Calculated properties

Formula; System; Method; Mn-Al distance (additional bond between the two reactants) [Å]; Mn-Al Mayer bond order (additional bond between the two reactants); Mn-C distance (additional bond between the two reactants) [Å]; Mn-C Mayer bond order (additional bond between the two reactants); Total Hirshfeld charge on the first reactant's atoms [e]; Net spin population on the first reactant's atoms
an intermediate of the gas-phase ligand exchange MnCp2 + Al(CH3)3 → Mn(CH3)Cp + Al(CH3)2Cp; sextet, with both the old and the new bonds; ωB97X-D3(BJ); 2.63; 0.18; 2.58; 0.26; 0.06; 4.81